{"formula": "orthorhombic AgZrNS", "sg": "Pmmn, #59", "xc": "r²SCAN", "ΔHf [eV/atom]": -1.23}
{"formula": "full-Heusler Co2FeIn", "case": "double counting: fixed, bands: r2scan, kelvin: 600", "xc": "r2SCAN+DMFT at 600 K with a fixed double counting", "smaller of the magnetic-ion shares of the valence and conduction band edge states in DMFT, taken as 0 when no gap exists or a wide band sets it [%]": 0.00, "site-averaged persistent magnetic moment μ_Fe in DMFT [Bohr magnetons]": 2.68}
{"formula": "(1 0 2) orthorhombic Mn3IrAl surface", "sg": "P2_12_12_1, #19", "xc": "r²SCAN", "surface energy [J m-2]": 1.89}
{"formula": "orthorhombic CoRuWTe6", "sg": "Pnma, #62", "xc": "r2SCAN+rVV10", "calculated density [g/cc]": 8.86, "energy relative to competing phases [meV/atom]": 126, "crystal binding energy relative to isolated atoms [eV/atom]": 4.01, "density of states at the Fermi energy [per eV per atom]": 0.26}
{"formula": "LaTaTcO6", "sg": "P1", "xc": "r²SCAN", "net magnetisation per magnetic atom with non-collinear spins allowed [Bohr magnetons]": 0.00}
{"formula": "orthorhombic Mn3Fe4Pd", "sg": "Fmmm, #69", "xc": "r²SCAN", "volume per atom [Å^3/atom]": 13.4}
{"formula": "monoclinic SbICl6", "sg": "C2/m, #12", "xc": "optB86b-vdW", "volume per atom [Å^3/atom]": 31.2}
{"formula": "(0001) trigonal Tm2B31C4 surface", "sg": "P-3m1, #164", "xc": "r²SCAN", "surface energy [J m-2]": 2.32}
{"formula": "monoclinic SrTi4V3O12", "sg": "C2/m, #12", "xc": "r2SCAN+U", "B0 [GPa]": 128}
{"formula": "rhombohedral Cu4Si3", "sg": "R-3m, #166", "xc": "r²SCAN", "volume per atom [Å^3/atom]": 13.9}
{"formula": "(1 1 0) cubic CsRb2As surface", "sg": "Fm-3m, #225", "xc": "r²SCAN", "surface energy [J m-2]": 0.27}
{"formula": "rhombohedral CrRu2Rh2", "sg": "R-3m, #166", "case": "u: 4.6, double counting: fixed, bands: pbesol, kelvin: 600", "xc": "PBEsol+DMFT at 600 K with U = 4.6 eV and a fixed double counting, paramagnetic", "DMFT spectral gap in the paramagnetic state [eV]": 0.0, "DMFT mass enhancement": 1.75, "linear specific-heat coefficient γ (DMFT, per f.u.) [mJ/(mol K²)]": 23.6, "largest PM-state long-lived site magnetic moment along one axis calculated with DMFT [Bohr magnetons]": 1.51, "largest instantaneous local magnetic moment along one axis from DMFT [Bohr magnetons]": 2.64}
{"formula": "orthorhombic Mn6RhAl", "sg": "Amm2, #38", "xc": "r²SCAN", "ΔHf [eV/atom]": -0.23}
{"formula": "triclinic PtF3 (platinum trifluoride)", "sg": "P-1, #2", "xc": "r2SCAN+rVV10", "ΔHf [eV/atom]": -1.32}
{"formula": "monoclinic BaGeO2(SO4)", "sg": "P2_1, #4", "xc": "r²SCAN", "calculated density [g/cc]": 4.49, "energy relative to competing phases [meV/atom]": 69, "crystal binding energy relative to isolated atoms [eV/atom]": 5.05}
{"formula": "tetragonal Sc4MgFe2Ni", "sg": "I4/mmm, #139", "xc": "r²SCAN", "magnetic moment per atom [μ_B/atom]": 0.31}
{"formula": "rhombohedral KPdSb2", "sg": "R3m, #160", "xc": "r2SCAN+rVV10", "volume per atom [Å^3/atom]": 28.6}
{"formula": "kotulskite (palladium monotelluride)", "case": "double counting: fixed, bands: pbesol, kelvin: 600", "xc": "PBEsol+DMFT at 600 K with a fixed double counting", "smaller of the magnetic-ion shares of the valence and conduction band edge states in DMFT, taken as 0 when no gap exists or a wide band sets it [%]": 0.00}
{"formula": "Ni2NbSi", "sg": "Pm", "xc": "r²SCAN", "volume per atom [Å^3/atom]": 12.6}
{"formula": "monoclinic Cu3GeO4", "sg": "C2/m, #12", "xc": "HSE", "remark": "the magnetic order is undecided", "magnetic moment per atom [μ_B/atom]": 0.12}
{"formula": "monoclinic FeTiAsSe2", "sg": "Pm, #6", "xc": "r2SCAN+rVV10", "magnetic moment per atom [μ_B/atom]": 0.00}
{"formula": "orthorhombic Y2Fe3CoGe4", "sg": "C222, #21", "xc": "r²SCAN", "ΔHf [eV/atom]": -0.46}
{"formula": "rhombohedral Hf3Te5", "sg": "R-3m, #166", "xc": "r2SCAN+rVV10", "calculated density [g/cc]": 8.31, "energy relative to competing phases [meV/atom]": 111, "crystal binding energy relative to isolated atoms [eV/atom]": 4.90, "density of states at the Fermi energy [per eV per atom]": 0.25}
{"formula": "monoclinic Li2MnScCrO5", "sg": "Cc, #9", "xc": "r²SCAN", "B0 [GPa]": 123}
{"formula": "orthorhombic Sc2RhIr11Sn2B2", "sg": "Pmm2, #25", "xc": "r²SCAN", "elastic shear modulus [GPa]": 132, "Young's modulus [GPa]": 341}
{"formula": "hexagonal ZrFeRu2B4", "sg": "P-6m2, #187", "xc": "r²SCAN", "volume per atom [Å^3/atom]": 10.8}
{"formula": "orthorhombic La5Ge8", "sg": "Fdd2, #43", "xc": "HSE", "volume per atom [Å^3/atom]": 25.4}
{"formula": "monoclinic AsSe2", "sg": "P2_1, #4", "xc": "r2SCAN+rVV10", "ΔHf [eV/atom]": -0.10}
{"formula": "(-1 1 1) triclinic Zr2TiO6 surface", "sg": "P-1, #2", "xc": "r²SCAN", "ionization potential (IP) [eV]": 7.46}
{"formula": "tetragonal Fe4Ni2Pt", "sg": "P4/mmm, #123", "xc": "r²SCAN", "magnetic moment per atom [μ_B/atom]": 1.93}
{"formula": "CuRuO5", "sg": "Cmcm", "xc": "r2SCAN+rVV10", "ΔHf [eV/atom]": -0.50}
{"formula": "monoclinic Ga3CrTe6", "sg": "P2_1/m, #11", "xc": "HSE06+D3", "calculated minimum direct band gap [eV]": 0.20, "calculated density [g/cc]": 5.94}